At the optB88-vdW level, a bismuth-on-silicon substitution (Bi_Si) (site 1 of 3) in PtNi2Si3 [#160] (substitution level 1/12) (remark: doubtful: it includes the strain energy of another functional's geometry) shows a substitutional energy of 1.57 eV.
At the PBEsol level, La substituting for Ba in Ba2Pd3Ga4Sn [C222] (1 in 6) shows a substitutional energy of -0.64 eV.
At the HSE06 level, Ba substituting for Ca in CaY2ZrAs4 [P2/m] (1 in 4) shows a substitutional energy of 1.28 eV.
According to PBEsol, a copper-on-platinum substitution (Cu_Pt) (site 2 of 3) in Ca2MgPt4Ge3 [#21] (substitution level 1/12) has a substitutional energy of 0.86 eV.
At the PET-OMat-S (machine-learned potential) level, a tin-on-aluminum substitution (Sn_Al) in MgZr6Al [#123] (substitution level 1/4) shows a substitutional energy of -0.34 eV.
According to PET-OMat-S (machine-learned potential), a chlorine-on-phosphorus substitution (Cl_P) (site 1 of 5) in beryllium diphosphide [#15] (substitution level 1/48) has a substitutional energy of 1.28 eV.
At the HSE06 level, an antimony-on-bismuth substitution (Sb_Bi) in La5Rh2Bi [#69] (substitution level 1/4) (remark: doubtful: it includes the strain energy of another functional's geometry) shows a substitutional energy of -0.45 eV.
According to HSE06, As substituting for Te (5-fold site) in CsRbTe3 [Cc] (1 in 18) (remark: doubtful: it includes the strain energy of another functional's geometry) has a substitutional energy of 0.61 eV.